First-principles data

oxygen left on a one-atom-thick platinum overlayer on the (0001) face of ruthenium by an exposure of 3 L to O₂ at 400 K; r2SCAN (VASP); chemisorption energy of the last oxygen atoms added: -0.43 eV; average O adsorption energy: -0.37 eV